Calculated properties

- orthorhombic CoAuSi₂ (cobalt gold silicide) (space group No. 31): PBEsol electronic density of states near the Fermi level (within about 0.4 eV) 0.368 states/eV per atom
- rhombohedral intermetallic AlIn (space group No. 166), Ga incorporated on the In sublattice, substitution level 1/16: PBE (remark: doubtful: the k-mesh, or the interpolation on it, may be too coarse) electronic density of states near the Fermi level (within about 0.4 eV) 0.342 states/eV per atom